Ge(100)-(2×1), with one H on each dimer atom, etch step (*Ge)2(*GeH)Ge(NH2) + HF(g) → (*Ge)2GeF(NH2) + *GeH2 (HF breaking the Ge-Ge dimer bond), 1.28 nm² cell
functional: RPBE//r2SCAN+rVV10
remark: not checked against measurements
E_ads = E(surface + reactant) − E(surface) − E(reactant): -0.41 eV
energy of reaction (infinitely separated reactants to product): -0.06 eV

alpha-cristobalite SiO2 (101) surface, single silanol coverage 4.9 /nm², reaction O-Co(acac)2* + H2O → O-Co(OH)(acac)* + Hacac (co-reactant's ligand exchange; following O-H* + Co(acac)3 → O-Co(acac)2* + Hacac; the grafted Co is bonded to one O and one OH of the surface), surface supercell of 1.63 nm²
functional: RPBE//r2SCAN+rVV10
remark: not checked against measurements; a structure isn't fully relaxed
adsorption energy before reaction, E(adsorbed) − E(separated): -0.54 eV
reaction energy at the most stable site found, from separated reactants to separated products: 0.54 eV
energy of the adsorbed products relative to the separated reactants, before desorption: 0.61 eV

(0001) surface of α-Al2O3, hydroxylated with 15.3 bridging OH per nm², reaction O-H* + Al(acac)3 → O-Al(acac)2* + Hacac (first ligand exchange), simulation cell of area 1.37 nm²
functional: r2SCAN+rVV10
remark: not checked against measurements; a bond of the adsorbed molecule has already changed; includes a rearrangement of the surface
E(pre-reaction complex) − E(surface) − E(gas-phase reactant): -1.48 eV

chlorine-terminated Ge(001)-2×1 surface, reaction GeCl2(g) + Cl* → GeCl3* (insertion in a surface bond) at a surface Sn atom next to Ge, surface supercell of 2.56 nm²
functional: r2SCAN+rVV10
remark: not checked against measurements
adsorption energy before reaction, E(adsorbed) − E(separated): -0.47 eV
E_rxn (product vs. separated reactants): -0.82 eV

bare GaN(10-10), etch step SF6(g) → F (on 1 Ga) + SF5 (on 1 N) (SF6 breaking its S-F bond), 0.99 nm² cell
functional: RPBE//r2SCAN+rVV10
remark: not checked against measurements
E_ads = E(surface + reactant) − E(surface) − E(reactant): 0.26 eV
energy of reaction (infinitely separated reactants to product): -1.00 eV

hydroxylated (-111)-oriented monoclinic HfO2 bearing 2.3 terminal hydroxyls and 2.3 bridging hydroxyls (OH) per nm², etch step HBr(g) → Br (on 1 Hf) + H (on 1 O), with the surface's H-O formed, and O-H parted (HBr splitting its H-Br bond, starting over Hf and O), cell area 1.31 nm²
functional: rev-vdW-DF2//r2SCAN+rVV10
remark: not checked against measurements
E_ads of the reactant prior to reaction (more negative = stronger binding): -0.52 eV
product energy with respect to the separated reactants: -1.50 eV

α-AlF3(01-12) with an added AlF3 monomer, ligand transfer F* + Al(CH3)3 → CH3* + AlF(CH3)2, which hands CH3 to the added Al atom (originally bonded to 5 F; already with 2 CH3 in place of as many F), cell area 1.92 nm²
functional: HSE06-D3(BJ)//r2SCAN+rVV10
remark: not checked against measurements
E_ads of the reactant prior to reaction (more negative = stronger binding): -1.90 eV
ΔE_r between separated reactants and separated products, surface in its lowest-lying structure found: 0.81 eV

hydrogen-passivated Si(100)-2×1 surface with one H bonded to each dimer Si atom, reaction Si-H* + SiH3Me → Si-SiH2Me* + H2 (ligand exchange on a hydrogen-ended surface), simulation cell of area 1.18 nm²
functional: rev-vdW-DF2//r2SCAN+rVV10
remark: not checked against measurements
E(pre-reaction complex) − E(surface) − E(gas-phase reactant): -0.26 eV
energy of reaction ΔE_r (reactants and products both separated): -0.28 eV

β-phase Ga2O3(010) surface after hydroxylation, with areal densities of 5.8 nm⁻² for terminal OH and 5.8 nm⁻² for bridging OH, reaction O-H* + Sn(OMe)4 → O-Sn(OMe)3* + MeOH (first ligand exchange), surface supercell of 1.37 nm²
functional: ωB97M-V//r2SCAN+rVV10
remark: not checked against measurements; other bonds change too
adsorption energy before reaction, E(adsorbed) − E(separated): -3.83 eV

bare (-111) surface of monoclinic ZrO2, ligand transfer O* + SiF4 → O-SiF3* + F*, which hands F to a top Zr atom (originally bonded to 6 O), cell area 1.33 nm²
functional: RPBE//r2SCAN+rVV10
remark: not checked against measurements
E_ads of the reactant prior to reaction (more negative = stronger binding): -0.46 eV
product energy with respect to the separated reactants: -0.78 eV

otherwise bare GaAs(110), reaction AsH3(g) + Cl* → AsH2* + HCl(g) (exchange with a surface group; the molecule's H atom bonds to the surface group's Cl atom, and the rest of the molecule stays on the surface) at a surface Ga atom, neighbouring As site occupied by H, cell area 1.35 nm²
functional: RPBE//r2SCAN+rVV10
remark: not checked against measurements
adsorption energy before reaction, E(adsorbed) − E(separated): -0.16 eV
E_rxn (separated products vs. separated reactants): 0.88 eV
energy of the adsorbed products relative to the separated reactants, before desorption: 0.87 eV
energy required to desorb the gaseous product: 0.01 eV

anatase TiO2(001) surface hydroxylated with 4.7 singly coordinated (terminal) OH per nm², reaction O-TiF3* + H2O → O-TiF2(OH)* + HF (co-reactant's ligand exchange; following O-H* + TiF4 → O-TiF3* + HF; the grafted Ti is bonded to one O and one OH of the surface), surface supercell of 1.28 nm²
functional: ωB97M-V//r2SCAN+rVV10
remark: not checked against measurements
adsorption energy before reaction, E(adsorbed) − E(separated): -0.71 eV
E_rxn (separated products vs. separated reactants): 0.47 eV
reaction energy at the most stable site found, from separated reactants to separated products: 0.19 eV
energy of the adsorbed products relative to the separated reactants, before desorption: 0.08 eV
energy required to desorb the gaseous product: 0.39 eV

(100) surface of Si0.5Ge0.5 in the 2×1 reconstruction with one H at each end of every dimer, etch step (*GeH)(*Si)2Si(OH) + H2O(g) → (*Si)2Si(OH)2 + *GeH2 (H2O breaking the Si-Ge dimer bond), Si site with initial bond lengths Si–O 1.66 Å, Si–Si 2.35 and 2.36 Å, Si–Ge 2.47 Å, cleavage of the 2.47 Å bond, 1.22 nm² surface cell
functional: rev-vdW-DF2//r2SCAN+rVV10
remark: not checked against measurements; one random arrangement of the alloy
E_ads = E(surface + reactant) − E(surface) − E(reactant): -0.47 eV

a-Si2N2O with coverages of 1.7 nm⁻² for NH2, 3.4 nm⁻² for OH and 3.4 nm⁻² for NH, etch step (*N)(*O)2SiF + H2O(g) → (*O)2SiF(OH) + *NH (H2O breaking the Si-N back bond), at the Si initially bonded to F (1.59 Å), O (1.62 Å), O (1.62 Å) and N (1.70 Å), breaking its 1.70 Å bond, 1.18 nm² cell
functional: RPBE//r2SCAN+rVV10
remark: not checked against measurements; one patch of a glass that a learned potential made; one site of one small amorphous model; the surface is metastable, as it has a lower form
E_ads = E(surface + reactant) − E(surface) − E(reactant): -0.44 eV

GaF3(01-12) (5-fold-coordinated site), ligand transfer F* + HCOOH → HCOO* + HF, which hands HCOO to a top Ga atom (originally bonded to 5 F), cell area 2.01 nm²
functional: RPBE//r2SCAN+rVV10
remark: not checked against measurements
E_ads of the reactant prior to reaction (more negative = stronger binding): -0.90 eV
reaction energy at infinite separation of both reactants and products: -0.44 eV
ΔE from separated reactants to adsorbed products, prior to desorption: -1.15 eV
E_des(product): 0.71 eV

β-Si3N4(0001) with 6.0 NH2 and 6.0 NH per nm², reaction Al-N-H* + SiH2Cl2 → Al-N-SiH2Cl* + HCl (next cycle's ligand exchange; following N-H* + AlMe3 → N-AlMe2* + CH4 and then N-AlMe2* + NH3 → N-AlMe(NH2)* + CH4 and then N-AlMe(NH2)* + NH3 → N-Al(NH2)2* + CH4; the grafted Al is bonded to one N and two NH2 of the surface), 1.50 nm² cell
functional: rev-vdW-DF2//r2SCAN+rVV10
remark: not checked against measurements
E(pre-reaction complex) − E(surface) − E(gas-phase reactant): -1.29 eV
energy of reaction ΔE_r (reactants and products both separated): -0.10 eV
reaction energy ΔE_r before product desorption, referenced to the separated reactants: -0.85 eV
ΔE_des (gaseous product): 0.75 eV